Computed values

| crystal | space group | system | functional | remark | result |
|---|---|---|---|---|---|
| 4H-silicon carbide | P6$_{3}$mc, hexagonal | Ti$_{\mathrm{Si}}$-O$_{\mathrm{C}}$, 4H polytype, charge -1, spin 1/2, on the hexagonal site of C and the quasi-cubic site of Si, about Cs symmetry, nucleus: C with 3 Si at 1.84 to 1.85 Å and 1 Ti at 2.07 Å, 2.07 Å from the atom with the most spin, mean of 2 alike | HSE06 | - | isotropic ¹³C hyperfine coupling a -10.5 MHz; axial ¹³C hyperfine coupling b (A∥ = a + 2b) -1.15 MHz; net spin on the atom (in its Voronoi cell) 0.013 electrons; net s spin on the atom (in its PAW sphere) -0.002 electrons; net p spin on the atom (in its PAW sphere) -0.005 electrons |
| diamond (carbon) | - | Hg$_{\mathrm{C}}$ center, charge 0, spin 1, about C2v symmetry, nucleus: C with 4 C at 1.50 to 1.57 Å, 1.5 Å from the atom with the most spin, mean of 2 alike | HSE06 | - | isotropic ¹³C hyperfine coupling a -7.78 MHz; axial ¹³C hyperfine coupling b (A∥ = a + 2b) 0.75 MHz; net spin on the atom (in its Voronoi cell) 0.007 electrons; net s spin on the atom (in its PAW sphere) -0.002 electrons; net p spin on the atom (in its PAW sphere) -0.006 electrons |
| monoclinic zirconia | - | Sc$_{\mathrm{Zr}}$-C$_{\mathrm{O}}$, charge +1, spin 1, on the O site with 3 Zr at a mean 2.09 Å, about C1 symmetry, nucleus: C with 1 O at 1.31 Å, 1 Sc at 2.37 Å and 3 Zr at 2.37 to 2.83 Å, part of the defect and with the most spin | HSE06 | - | isotropic ¹³C hyperfine coupling a 54.7 MHz; axial ¹³C hyperfine coupling b (A∥ = a + 2b) -30.6 MHz; net spin on the atom (in its Voronoi cell) 1.196 electrons; net s spin on the atom (in its PAW sphere) 0.036 electrons; net p spin on the atom (in its PAW sphere) 0.605 electrons |
| silicon | - | Te$_{\mathrm{Si}}$-C$_{\mathrm{Si}}$, charge +1, spin 1/2, about C3v symmetry, nucleus: C with 3 Si at 1.92 Å, part of the defect and with the most spin | PBEsol on HSE06 geometries | sensitive to the k-mesh; rough, as it's sensitive to the k-mesh | isotropic ¹³C hyperfine coupling a 29.1 MHz; axial ¹³C hyperfine coupling b (A∥ = a + 2b) 22.6 MHz |
| monoclinic gallium oxide | - | C$_{\mathrm{O}}$-C$_{\mathrm{O}}$, charge +1, spin 1/2, on the O site with 3 Ga at a mean 1.91 Å and the O site with 3 Ga at a mean 1.91 Å, about Ci symmetry, nucleus: C with 1 C at 1.30 Å and 2 Ga at 1.97 to 2.13 Å, part of the defect and with the most spin, mean of 2 alike | HSE06 | - | isotropic ¹³C hyperfine coupling a -4.92 MHz; axial ¹³C hyperfine coupling b (A∥ = a + 2b) 24.2 MHz; net spin on the atom (in its Voronoi cell) 0.236 electrons; net s spin on the atom (in its PAW sphere) 0.003 electrons; net p spin on the atom (in its PAW sphere) 0.115 electrons |